Computed values

Gd-doped anatase TiO2 with 1 Gd on the Ti sublattice and 1 H at interstitial sites per 16 f.u., stress-free P1 structure, lowest-energy arrangement identified, parent anatase axes, a ≤ b; DFT (LDA) (remark: the same calculation in r2SCAN+rVV10 missed its lab check; functionals disagree on whether it's polar; the cell is polar, so this may be a frozen ferroelectric's response); soft phonon frequency for polarization along a: 250 cm⁻¹; frequency of the soft mode polarized along b: 250 cm⁻¹; polar soft-mode frequency ωSM along c: 329 cm⁻¹; ratio of the soft-mode dielectric strength to the ionic permittivity along a: 0.11; ratio of the soft-mode dielectric strength to the ionic permittivity along b: 0.25; relative contribution of the soft mode to the lattice dielectric constant along c: 0.16
Ga-Zn-O in the amorphous phase (Ga:Zn at. ratio 1:5), O atom (bonded to 1 Ga and 2 Zn at 1.84 to 1.94 Å), undefected host, quenched structure no. 3; DFT-r2SCAN (remark: such values missed their lab check; a learned potential made the glass; the sign means little, as η is near 1); C_Q(¹⁷O): -4.35 MHz; quadrupolar asymmetry: 0.96
F diffusion along the coincidence interface of Ru(0001) with Ti-terminated TiN(111), matched at 16:13 surface cells, rotated by 13.9°, TiN strained by 0.3% and 0.3%; DFT-PBEsol (remark: the same calculation in r2SCAN missed its lab check; an idealized interface); ΔE_seg (reference: most stable solute site in bulk Ru, negative = segregation favored): -3.61 eV
Ti2AlN (P63/mmc), Be migration by the interstitial mechanism; optB86b-vdW on r2SCAN geometries (remark: not checked against measurements); activation energy for migration within the (001) plane: 0.86 eV; upper bound on the barrier to 3D long-range migration, Em: 4.41 eV; solution energy at the highest saddle point, relative to bulk Be: 1.95 eV
In-Ga-O in the amorphous phase (In:Ga at. ratio 1:1), In atom (bonded to 5 O; 3.27 Å from the defect) at an O vacancy holding one H (charge -1; as H on metal; the missing O was bonded to 3 In and 1 Ga; nearest metals Ga at 1.7 Å, In at 2.0 Å, In at 2.4 Å, In at 2.7 Å and In at 2.9 Å); DFT-r2SCAN (remark: not checked against measurements; a learned potential made the glass; the structure isn't a minimum in HSE06; it may ionize in a larger cell; metals trap two of the electrons, and in HSE06 such forms are almost never as stable as charge +1; without the cell's charged background, about 0.2 eV higher per unit of positive charge; with the core hole its sign may differ); initial-state In 1s core-level shift (CLS) from the mean In binding energy in the defect-free film: 0.18 eV; initial-state In 1s core-level binding energy shift relative to the same atom in the defect-free structure: 0.06 eV
RhSi (Pnma), Cu migration by the vacancy mechanism, on Rh's site, paired with a vacancy of Rh, axes b < a < c; DFT-r2SCAN (remark: not checked against measurements; an upper bound; activation energies built on it missed their lab check); Em along [010]: 3.03 eV; upper estimate of the hopping barrier for two-dimensional migration within the (001) plane: 3.19 eV; upper bound on the barrier to 3D long-range migration, Em: 3.56 eV; maximum saddle-point energy of the dopant-moving jumps, with the lowest dopant–vacancy pair as zero: 2.12 eV
glassy Ga2O3, H atom (of a hydroxyl; nearest O at 0.983 and 1.81 Å; its O has Ga at 1.87 Å (which has 4 O), Ga at 1.98 Å (5 O)) at interstitial H (charge +1; as a hydroxyl; nearest metals Ga at 2.4 Å, Ga at 2.5 Å, Ga at 2.8 Å, Ga at 3.0 Å and Ga at 3.1 Å); DFT-r2SCAN (remark: such values missed their lab check, which had only other elements; a learned potential made the glass; includes a lasting rearrangement of the glass); ²H quadrupolar coupling constant (C_Q): 0.238 MHz; quadrupolar asymmetry: 0.07
OsAl (Pm-3m), vacancy-assisted Ga migration, on the Os sublattice, in a pair with one Os vacancy; RPBE on r2SCAN geometries (remark: the same calculation in r2SCAN missed its lab check; an upper bound); Q at fixed vacancy concentration: 2.65 eV
Zr–O bond cleavage in Zr(OH)3-OZr(OH)3 (a cluster model of ZrO2) by F⁻ in aqueous solution, 1 M etchant, 3 more waters treated explicitly, bond from the metal to the incoming group forms first; PBE0-D3(BJ)/SMD//B3LYP-D4 (remark: this method missed its lab check; the metal has fewer neighbors than in many solids, so may react far more easily than its film; the metal may hold too few waters; ωB97M-V's barriers on metals are below measured ones; forms with a further bridge, which can be much lower, were left out); free energy of activation ΔG_act (25 °C, max. rise from reactants or any prior minimum): 45.1 kJ/mol
H2O adsorbed on the (0001) face of ruthenium already covered with 1.9 cyclopentadienyl ligands per square nanometer, A = 1.59 nm²; rev-vdW-DF2 (remark: this method missed its lab check on clean surfaces; the clean surface's cell may differ in width); ΔE_ads relative to the clean surface (positive = weaker adsorption): 0.10 eV
α-cristobalite SiO2(101) with a single-silanol density of 4.9 nm⁻², band of the antisymmetric C-H stretch of CH3 bonded to N (the lower in wavenumber of 2 such; 3 modes per cell) at the reacting site after the step O-SiMe3* + Sn(NMe2)4 → O-Sn(NMe2)3* + SiMe3(NMe2) (earlier: SiMe3(NMe2) binds at O-H and loses NMe2 as HNMe2), simulation cell of 1.6 nm²; DFT-PBEsol (remark: the product may have lower forms); mean bond distance of the stretching bonds: 1.107 Å
amorphous In-Ga oxide (In:Ga = 2:1), Ga atom (bonded to 6 O; 3.61 Å from the defect) at interstitial H (charge +1; as a hydroxyl; nearest metals In at 2.4 Å, In at 2.4 Å, In at 3.0 Å, Ga at 3.1 Å and Ga at 3.1 Å); HSE06 on r2SCAN geometries (remark: such values missed their lab check; a learned potential made the glass); ⁷¹Ga quadrupole coupling constant (C_Q): 9.3 MHz